Au4Ge [P4/nbm]; DFT (PBEsol) (remark: doubtful: two programs disagree under PBEsol); n at 193 nm 1.383